Formula & Space group & System & Method & Result & observed \\
\hline
hexagonal FeCo3 & P-6m2, No. 187 & - & r2SCAN meta-GGA & ρ_calc 8.77 g cm⁻³; energy above the convex hull of competing phases 181 meV atom⁻¹; E_coh 4.64 eV atom⁻¹; D(EF) 0.84 per eV per atom & - \\
Ag2Be2SnS5 & P2/m & - & r2SCAN+rVV10 & ρ_calc 4.71 g cm⁻³; energy above the convex hull of competing phases 143 meV atom⁻¹; E_coh 3.85 eV atom⁻¹ & - \\
monoclinic Mg2NbN3 & C2/m, No. 12 & - & r2SCAN meta-GGA & ρ_calc 4.88 g cm⁻³; energy above the convex hull of competing phases 17 meV atom⁻¹; E_coh 5.26 eV atom⁻¹ & - \\
Ba3RhAs3 & C2/m & no spin & r2SCAN meta-GGA & ρ_calc 5.62 g cm⁻³; E_coh 4.04 eV atom⁻¹; D(EF) 0.203 per eV per atom & - \\
monoclinic PmScSiO5 & C2/c, No. 15 & - & r2SCAN meta-GGA & ρ_calc 4.65 g cm⁻³; energy above the convex hull of competing phases 72 meV atom⁻¹ & - \\
rhombohedral MgFeCu2 & R3m, No. 160 & - & r2SCAN meta-GGA & ρ_calc 6.16 g cm⁻³; energy above the convex hull of competing phases 161 meV atom⁻¹; E_coh 3.47 eV atom⁻¹; D(EF) 0.52 per eV per atom & - \\
Ti & P6/mmm & - & r2SCAN meta-GGA & ρ_calc 4.64 g cm⁻³; E_coh 4.69 eV atom⁻¹; D(EF) 0.717 per eV per atom & Ti (hcp, P63/mmc): cohesive energy 468.92 kJ/mol; Ti (hexagonal, P63/mmc): density 4.507 g/cm³ (298 K) \\
Sr2N2Se & I41/amd & - & r2SCAN meta-GGA & ρ_calc 4.38 g cm⁻³; energy above the convex hull of competing phases 36 meV atom⁻¹; E_coh 4.45 eV atom⁻¹ & - \\
LaBiOSeS & P4/nmm & - & r2SCAN meta-GGA & ρ_calc 6.51 g cm⁻³; energy above the convex hull of competing phases -2 meV atom⁻¹; E_coh 4.85 eV atom⁻¹ & - \\
monoclinic Mn3PdF8 & P2, No. 3 & - & r2SCAN+U & ρ_calc 4.45 g cm⁻³; energy above the convex hull of competing phases 22 meV atom⁻¹ & - \\
orthorhombic SiTe & Cmc2_1, No. 36 & - & r2SCAN+rVV10 & ρ_calc 4.51 g cm⁻³; energy above the convex hull of competing phases 58 meV atom⁻¹; E_coh 3.68 eV atom⁻¹ & - \\
monoclinic Ca5GeP2 & C2, No. 5 & - & r2SCAN meta-GGA & ρ_calc 2.60 g cm⁻³; energy above the convex hull of competing phases 22 meV atom⁻¹; E_coh 3.72 eV atom⁻¹ & - \\
cubic Ti2MoGa & Fm-3m, No. 225 & - & r2SCAN meta-GGA & ρ_calc 6.97 g cm⁻³; energy above the convex hull of competing phases 44 meV atom⁻¹; E_coh 4.84 eV atom⁻¹; D(EF) 0.65 per eV per atom & - \\
tetragonal Nb3C3Sb & P4/mmm, No. 123 & - & r2SCAN meta-GGA & ρ_calc 7.09 g cm⁻³; energy above the convex hull of competing phases 177 meV atom⁻¹; E_coh 6.76 eV atom⁻¹; D(EF) 0.37 per eV per atom & - \\
monoclinic Ba4TeS5 & C2/m, No. 12 & - & r2SCAN+rVV10 & ρ_calc 4.40 g cm⁻³; energy above the convex hull of competing phases 155 meV atom⁻¹; E_coh 4.49 eV atom⁻¹; D(EF) 0.32 per eV per atom & - \\
NiSnO3 & R-3 & - & r2SCAN+U+rVV10 & ρ_calc 6.77 g cm⁻³ & - \\